Compound	Space group	Case	Theory	Remark	Result
amorphous In-Ga-Zn-O (In:Ga:Zn = 3:2:1)	-	In atom (bonded to 5 O; to 6 O without the defect; 3.79 Å from the defect) at an O vacancy holding one H (charge -1; as H on metal; the missing O was bonded to 4 In; nearest metals In at 1.9 Å, In at 2.1 Å, In at 2.4 Å, In at 2.9 Å and Ga at 3.5 Å)	LAK on r²SCAN geometries	such values missed their lab check, which had only other elements; a learned potential made the glass; it may ionize in a larger cell; metals trap two of the electrons, and in HSE06 such forms are almost never as stable as charge +1	¹¹⁵In nuclear quadrupole coupling constant (C_Q) 302 MHz
gaseous Sn(OH)(iPr-amd)	-	name: (N,N'-diisopropylacetamidinato)(hydroxo)tin	binary-encounter-Bethe (BEB) theory on Hartree-Fock orbitals with an ωB97M-V threshold	not checked against measurements	total electron-impact ionization cross section Q_ion(50 eV) 27.4 Å²; total electron-impact ionization cross section Q_ion(70 eV) 29.2 Å²; total electron-impact ionization cross section Q_ion(100 eV) 28.6 Å²; total electron-impact ionization cross section Q_ion(200 eV) 22.8 Å²; total electron-impact ionization cross section Q_ion(500 eV) 13.4 Å²; total electron-impact ionization cross section Q_ion(1000 eV) 8.14 Å²
reaction of aqueous HF2⁻ with the Si(OH)3–SbH2 cluster (Sb-doped Si model) breaking the Si–Sb bond	-	3 added explicit waters, c(etchant) = 1 mol/L, along the associative path	r²SCAN-D4/SMD//B3LYP-D4	this method missed its lab check; in ωB97M-V/SMD it lies below a neighboring minimum, so is no barrier from that side	G_rel(TS2) at 25 °C (Si–Sb bond rupture, isolated reactants = 0) 22.5 kJ mol⁻¹
the reaction Al(N(CH3)2)3* → Al(N(CH3)2)2* + N(CH3)2* on Al/Ni-terminated NiAl(110) precovered with 8.5 CO per nm²	-	1.64 nm² cell	optB88-vdW//rev-vdW-DF2	the same calculation in rev-vdW-DF2 missed its lab check on clean surfaces' barriers; the surface itself rearranges; any barrier to entering the layer is left out	Ea,app (from the gas-phase reactant) -0.16 eV
ZrB2 (zirconium boride)	P6/mmm, no. 191	Rh substituting for Zr (Rh_{Zr}), rich limits from the elemental reference phases or the onset of spontaneous vacancy formation, neglecting secondary compound phases	PBEsol on r²SCAN geometries	not checked against measurements; may not be converged with the cell's size	heat of solution of bulk rhodium at the Zr-rich limit 4.79 eV; heat of solution of bulk rhodium at the B-rich limit 1.54 eV
Cl-terminated α-cristobalite SiO2(101) (4.9 Cl nm⁻²)	-	etch step (*O)3SiCl + HF(g) → (*O)2SiClF + *OH (HF breaking the Si-O back bond), 1.63 nm² surface cell	HSE06-D3(BJ)//r²SCAN+rVV10	r2SCAN+rVV10 missed its lab check on barriers	reaction barrier measured from the adsorbed initial state 1.29 eV; energy of the transition state with respect to the infinitely separated reactants 1.11 eV; ΔE‡_rev 0.47 eV; overall Ea (max. rise from any state to a later state) 1.29 eV
extra Tl atom in porous organosilicate dielectric (SiCOH) with 2 CH3 : 3 Si	-	total charge +1, EF halfway between the band edges, sample mean over cells with the metal at each cell's lowest-energy site	DD-PBE0 on r²SCAN geometries	not checked against measurements; the glass is a bond-switching model	solution energy referenced to the isolated Tl atom -2.13 eV
bare, unpassivated amorphous Al2O3	-	Cl atom (bonded to Ti; Cl-Ti 2.23 Å) of intact adsorbed TiCl4, at a coverage of 0.90/nm²	r²SCAN ΔSCF on r²SCAN+rVV10 geometries	not checked against measurements; one small patch, and a learned potential made the glass; at best metastable, as a reacted form is lower	Cl 2p3/2 binding energy shift relative to Cl bonded to Ti in gas-phase TiCl4 -1.89 eV; initial-state term of ΔEB(Cl 2p3/2) relative to Cl attached to Ti in TiCl4 gas -0.79 eV; final-state contribution to the Cl 2p3/2 core-level shift relative to Cl bonded to Ti in gas-phase TiCl4 -1.10 eV
diffusion of the B interstitial or interstitialcy along the Σ5 (210)[001] symmetric tilt grain boundary in diamond-cubic Si	-	defect charge 0	PBEsol	not checked against measurements; a filled level lies in the conduction band, so the defect's own charge may not be the cell's	Em along [1-20] 1.11 eV; minimum migration barrier over directions, relative to the bulk value 0.36 eV; migration barrier in the easiest direction minus the bulk's, plus the segregation energy -0.25 eV
a-In-Ga-O (cation ratio In:Ga = 1:1)	-	O atom (bonded to 1 In and 2 Ga; 3.22 Å from the defect) at interstitial H (charge +1; as a hydroxyl; nearest metals Ga at 2.4 Å, Ga at 2.5 Å, Ga at 2.5 Å, Ga at 2.6 Å and In at 3.2 Å)	LAK on r²SCAN geometries	such values missed their lab check; a learned potential made the glass	¹⁷O quadrupole coupling C_Q (eQV_zz/h) 3.25 MHz
O vacancy with 2 added F atoms near the amorphous ZrO2/amorphous SiO2 interface	-	0.3 Å into the a-ZrO2 from interface 1	r2SCAN	one site in one model; a lower structure may be missing; not checked against measurements	BE (positive if bound) vs. 2 separate interstitial F 4.9 Å into a-SiO2, EF set at the a-ZrO2 VBM 5.59 eV; binding energy (positive if bound) relative to 2 separate atoms of interstitial F 4.9 Å into the amorphous SiO2, Fermi level at mid-gap of amorphous ZrO2 5.59 eV
ZrO2:Ce (Pca2₁, Ce on 12.5% of cation sites)	-	0% biaxial strain relative to the polar phase's (001) plane, lowest-energy orientation for this phase, one Zr28Ce4O64 SQS cell	r²SCAN+rVV10	not checked against measurements	energy relative to the polar o-phase (Pca2_1) film 0.0 meV per formula unit
(110) ZnF2	-	reaction Zn* + 2 F* + 2 CH3CN(g) → Zn vacancy + ZnF2(CH3CN)2(g) at a top Zn atom (originally bonded to 5 F), 1.65 nm² surface cell	r²SCAN+rVV10	not checked against measurements	overall reaction energy, normalized per atom removed 2.76 eV
near-interface arsenic dangling bond (backed by two gallium atoms and one aluminum atom) in a stack of Al2O3 on arsenic-terminated GaAs(001)	-	1.0 Å into the GaAs from interface 2, the lower As-terminated (001) face of GaAs against Al2O3, total charge +1, reaction: among the atoms of As-H, a step that breaks As-H and forms As-H and As-As	HSE06 + transition-state theory with a kT/h prefactor	one path at one site in one model; a more direct path may be much lower; the atom ends bonded to another, not bare; not checked against measurements	log10 of the backward rate constant in s⁻¹, including ZPE correction, at 125 °C -4.1; log10 of the backward rate constant in s⁻¹, including ZPE correction, at 400 °C 3.1
amorphous In-Ga-Zn-O (In:Ga:Zn = 1:1:2)	-	Ga atom (bonded to 4 O; 2.55 Å from the defect) at interstitial H (charge -1; as H on metal; nearest metals Zn at 1.6 Å, In at 1.9 Å, Ga at 2.5 Å, Ga at 3.0 Å and Ga at 3.4 Å)	HSE06 on r²SCAN geometries	such values missed their lab check; a learned potential made the glass; usually not the lowest form at this charge; includes a lasting rearrangement of the glass	⁷¹Ga NMR quadrupolar coupling parameter C_Q -13.7 MHz
ZnO (P63mc) with Mo on 1.39% of the Zn sites (5.9×10²⁰ cm⁻³)	-	periodic array of neutral dopants, at the undoped r2SCAN lattice, site symmetry 3m, no spin-orbit coupling	r2SCAN	not checked against measurements	VBM shift upon doping, with host-core alignment -0.011 eV; spectral weight PKm(k) of the valence band edge state 90 %; percentage contribution of molybdenum to the valence band maximum (VBM) 0.1 %; VB edge exchange splitting (minority spin minus majority spin) 0.002 eV; CBM shift upon doping, with host-core alignment -0.029 eV; retained spectral weight at the conduction band minimum (CBM) 98 %